DFT results

When a (201)-oriented Zr4YN4 surface in C2/m is calculated with r²SCAN, the work function φ is 2.91 eV. When a (101)-oriented Ni4CaAs3 surface in Pnma (no spin) is calculated with r²SCAN, the work function φ is 3.85 eV. We ran r²SCAN on a (010)-oriented Ga2AgTb surface in Cmcm and found that its work function φ is 4.31 eV. We ran r²SCAN on a (201)-oriented GaPt2LaSi surface in P4/nmm and found that its work function φ is 3.59 eV.